formula  space group  system  theory  remark  result
(0001)-oriented hexagonal SrPd6Ga4 surface  P-6m2  slab: large  the study of adsorption in HSE06+D4 (starting from r²SCAN+rVV10's structures)  -  adsorption energy ΔE_O calculated with HSE06+D4 -0.63 eV; E_ads of CO (HSE06+D4) -1.44 eV; difference in adsorption energies (O minus CO) at the HSE06-D4 level 0.804 eV
(001)-oriented tetragonal Tm10S19 surface  P42/n  -  the study of adsorption in HSE06+D4 (starting from r²SCAN+rVV10's structures)  -  adsorption energy ΔE_O calculated with HSE06+D4 0.88 eV; adsorption energy ΔE_S calculated with HSE06+D4 0.10 eV; HSE06-D4 adsorption energy of O relative to that of S 0.778 eV
Ta2GaC MAX phase  P63/mmc  (0001) surface  the study of adsorption in HSE06+D4 (starting from r²SCAN's structures)  -  adsorption energy ΔE_O calculated with HSE06+D4 -2.69 eV
(102)-oriented tetragonal ordered Mg0.25Zn0.75Te surface  I-42m  -  the study of adsorption in HSE06+D4 (starting from r²SCAN+rVV10's structures)  -  adsorption energy ΔE_O calculated with HSE06+D4 1.51 eV; adsorption energy ΔE_S calculated with HSE06+D4 0.22 eV; HSE06-D4 adsorption energy of O relative to that of S 1.299 eV
(102)-oriented tetragonal AgMg2InTe4 surface  I-42m  -  the study of adsorption in HSE06+D4 (starting from r²SCAN+rVV10's structures)  -  adsorption energy ΔE_O calculated with HSE06+D4 0.91 eV; adsorption energy ΔE_S calculated with HSE06+D4 0.07 eV; HSE06-D4 adsorption energy of O relative to that of S 0.841 eV
(111)-oriented tetragonal ZrVSi surface  P4/nmm  -  the study of adsorption in HSE06+D4 (starting from r²SCAN's structures)  -  adsorption energy ΔE_O calculated with HSE06+D4 -2.717 eV
(10-14)-oriented rhombohedral Zr2CN surface  R-3m  -  the study of adsorption in HSE06+D4 (starting from r²SCAN's structures)  -  adsorption energy ΔE_O calculated with HSE06+D4 -0.07 eV
La3Sn4  Cmcm  (010) surface  the study of adsorption in HSE06+D4 (starting from r²SCAN's structures)  -  adsorption energy ΔE_O calculated with HSE06+D4 -1.48 eV
(110)-oriented tetragonal Ga2SiTe surface  I-42d  -  the study of adsorption in HSE06+D4 (starting from r²SCAN+rVV10's structures)  -  adsorption energy ΔE_O calculated with HSE06+D4 -0.13 eV; adsorption energy ΔE_S calculated with HSE06+D4 -0.64 eV; HSE06-D4 adsorption energy of O relative to that of S 0.509 eV
(11-21)-oriented hexagonal HfNiGa surface  P-62m  -  the study of adsorption in HSE06+D4 (starting from r²SCAN's structures)  on one of two sides that nearly tie  adsorption energy ΔE_O calculated with HSE06+D4 -2.52 eV; adsorption energy ΔE_N calculated with HSE06+D4 -2.01 eV; HSE06-D4 adsorption energy of N relative to that of O 0.52 eV
(010)-oriented monoclinic ordered ZnTe0.5S0.5 surface  Cm  -  the study of adsorption in HSE06+D4 (starting from r²SCAN+rVV10's structures)  -  adsorption energy ΔE_O calculated with HSE06+D4 2.00 eV; adsorption energy ΔE_S calculated with HSE06+D4 0.44 eV; HSE06-D4 adsorption energy of O relative to that of S 1.565 eV
(20-1)-oriented monoclinic Cu2ZrSe3 surface  C2/m  -  the study of adsorption in HSE06+D4 (starting from r²SCAN's structures)  -  adsorption energy ΔE_O calculated with HSE06+D4 1.44 eV; adsorption energy ΔE_S calculated with HSE06+D4 0.41 eV; HSE06-D4 adsorption energy of O relative to that of S 1.025 eV
Sr3AsP2  P-62m  (10-10) surface  the study of adsorption in HSE06+D4 (starting from r²SCAN's structures)  -  adsorption energy ΔE_O calculated with HSE06+D4 -0.50 eV; adsorption energy ΔE_S calculated with HSE06+D4 -1.79 eV; HSE06-D4 adsorption energy of O relative to that of S 1.288 eV
(110)-oriented tetragonal tungsten disilicide surface  I4/mmm  -  the study of adsorption in HSE06+D4 (starting from r²SCAN's structures)  -  adsorption energy ΔE_O calculated with HSE06+D4 -0.81 eV
(120)-oriented orthorhombic Ga3SiCN3 surface  Pmn21  -  the study of adsorption in HSE06+D4 (starting from r²SCAN+rVV10's structures)  -  adsorption energy ΔE_O calculated with HSE06+D4 0.05 eV; adsorption energy ΔE_S calculated with HSE06+D4 -1.40 eV; HSE06-D4 adsorption energy of O relative to that of S 1.456 eV
(010)-oriented orthorhombic Ag2MgSiS4 surface  Pmn21  -  the study of adsorption in HSE06+D4 (starting from r²SCAN's structures)  -  adsorption energy ΔE_O calculated with HSE06+D4 1.45 eV; adsorption energy ΔE_S calculated with HSE06+D4 1.06 eV; HSE06-D4 adsorption energy of O relative to that of S 0.385 eV